First-principles data

| Crystal | Symmetry | Functional | Minimum over directions of the r2SCAN phonon-limited resistivity ρ at 300 K [μΩ·cm] | r2SCAN electrical resistivity anisotropy ratio (max/min) | Ziman resistivity ρ$_e$-ph at T = 77 K (r²SCAN) [μΩ·cm] | Temperature coefficient of the phonon-limited resistivity at 300 K in r2SCAN [% per K] | Drude relaxation time at 300 K (r2SCAN) [fs] | ħω_p (r²SCAN) [eV] |
|---|---|---|---|---|---|---|---|---|
| Sc2B2N | R-3m | r2SCAN | 15.48 | 1.51 | 0.50 | 0.537 | 18.9 | 3.85 |